According to HISS, a vacancy on an O site with F incorporated, near the interface of Al2O3 on GaAs(001) with Ga termination (0.1 Å into the amorphous Al2O3 from interface 1, the upper cation-terminated (001) face of GaAs against Al2O3) (remark: one site in one model; one charge is only metastable; the same calculation in HSE06 missed its lab check) has a +1/0 CTL relative to the GaAs VBM of 2.11 eV.